Computed values

compound & space group & theory & magnetic moment [μB per atom] \\
\hline
LaCu3O2(CO3) & P3m1 & r2SCAN+rVV10 & 0.00 \\
Mg$_5$B$_4$ & R-3m & r2SCAN & 0.00 \\